Task: estimate the SevenNet-0 (machine-learned potential) result for a V_{N}⁰ center (next to 3 Ge) in Ge3Si3N8 in #146 (vs. pure elements, 28 atoms/cell).
Answer: E_form 1.48 eV

Q: What does PBE give for a neutral Sb-on-Cd antisite in a sheet of Cd2SbPS6 (30-atom cell, from the pure elements) (remark: doubtful: it includes the strain energy of another functional's geometry)?
A: The E_form is 1.68 eV.

Q: What does PBEsol give for a V_{Ba}⁰ center in Ba2SnTiO6 in #38 (vs. pure elements, 30 atoms/cell) (remark: doubtful)?
A: The E_form is 9.21 eV.

Q: What does WC give for a C_{i}⁰ center in fcc metallic silver (vs. pure elements, 27 atoms/cell) (remark: doubtful: it includes the strain energy of another functional's geometry)?
A: The E_form is 3.85 eV.

Q: What does r2SCAN give for a V_{S}⁰ center (site 5 of 6) in BeCd3Zn2S6 in #156 (vs. pure elements, 36 atoms/cell)?
A: The E_form is 2.38 eV.

Task: estimate the optB86b-vdW result for a V_{C}⁰ center in rock salt zirconium(IV) carbide (C-rich limit, 32-atom supercell) (remark: doubtful: it includes the strain energy of another functional's geometry).
Answer: E_form 1.37 eV

Q: What does PBE+D3(BJ) give for a Cu_{i}⁰ center in SnPtSSe3 in #156 (vs. pure elements, 24 atoms/cell)?
A: The E_form is 0.73 eV.

Task: estimate the r²SCAN+rVV10 result for a neutral Li interstitial in In2O3 in Pbcn (40-atom cell, O-rich).
Answer: E_form 0.38 eV

Q: What does PBEsol give for a neutral C vacancy in Zr4CN in Cmmm (24-atom cell, from the pure elements)?
A: The E_form is 2.44 eV.

Q: What does PBE give for a neutral Ni-on-Co antisite in Co3NiSi8 in Pm-3m (24-atom cell, from the pure elements)?
A: The E_form is 0.20 eV.

Q: What does PBE give for a neutral P-on-Mn antisite in MnNiP in P-62m (27-atom cell, from the pure elements)?
A: The E_form is 2.51 eV.

Task: estimate the MS2 result for a Ga_{Al}⁰ center in Ga3AlP2As2 in #160 (vs. pure elements, 32 atoms/cell) (remark: doubtful: it includes the strain energy of another functional's geometry).
Answer: E_form 0.52 eV

Task: estimate the PBEsol result for a V_{Si}⁰ center (next to 1 Ge, 1 Si and 2 Sn) in Sn2GeSi9 in #157 (vs. pure elements, 36 atoms/cell) (remark: doubtful).
Answer: E_form 1.34 eV

Q: What does PBE+D3(BJ) give for a V_{Te}⁰ center in WSTe in #164 (-2.25% biaxial strain in the (0001) plane of the ordered structure, 24-atom supercell, referenced to the pure elements)?
A: The E_form is 1.74 eV.

Q: What does PET-OMat-S (machine-learned potential) give for a neutral Si vacancy in chalcopyrite MgSiN2 in I-42d (32-atom cell, from the pure elements)?
A: The E_form is 11.02 eV.

Task: estimate the PBE result for a V_{Mg}⁰ center (site 2 of 2) in Mg5ZnO6 in #157 (vs. pure elements, 36 atoms/cell) (remark: doubtful: it includes the strain energy of another functional's geometry).
Answer: E_form 8.33 eV

Task: estimate the PET-OMat-S (machine-learned potential) result for a Te_{Se}⁰ center in Cd3Hg3Se2STe3 in #8 (vs. pure elements, 36 atoms/cell).
Answer: E_form 0.09 eV

Task: estimate the LDA result for a V_{C}⁰ center in 2H-carborundum in #186 (C-rich limit, 48-atom supercell) (remark: doubtful: it includes the strain energy of another functional's geometry).
Answer: E_form 4.99 eV

Q: What does PET-OMat-S (machine-learned potential) give for a neutral N interstitial in Zr3Ti2N5 in R-3m (40-atom cell, from the pure elements)?
A: The E_form is 3.39 eV.

Q: What does LDA give for a Te_{Sb}⁰ center (site 2 of 3) in BiSb3S2Te4 in #1 (vs. pure elements, 30 atoms/cell)?
A: The E_form is 0.81 eV.

Q: What does LDA give for a V_{Cu}⁰ center in RuCuAl4 in #166 (vs. pure elements, 24 atoms/cell) (remark: doubtful: it includes the strain energy of another functional's geometry)?
A: The E_form is 1.09 eV.

Task: estimate the LDA result for a Ge_{Pd}⁰ center in IrPdGe in #129 (vs. pure elements, 24 atoms/cell) (remark: doubtful: it includes the strain energy of another functional's geometry).
Answer: E_form -0.83 eV

Q: What does r2SCAN give for a neutral Ge interstitial in GeSi5 in P3m1 (36-atom cell, Ge-rich) (remark: doubtful: it includes the strain energy of another functional's geometry)?
A: The E_form is 3.59 eV.

Q: What does LDA give for a H_{i}⁰ center in α-cristobalite germanium(IV) oxide (Ge-rich limit, 24-atom supercell) (remark: doubtful: it includes the strain energy of another functional's geometry)?
A: The E_form is 0.60 eV.